crystal, method, remark, energy barrier for migration along [1-210] of the pair formed by Cr on a Ru site and a Ru vacancy [eV], energy barrier for migration along [10-1-1] of the pair formed by Cr on a Ru site and a Ru vacancy [eV], migration energy of the Cr interstitial or interstitialcy along [1-210] [eV]
Cr diffusion along the (10-12)[1-210] symmetric tilt grain boundary in hcp Ru, RPBE, the same calculation in r2SCAN missed its lab check, 2.39, 2.36, 0.59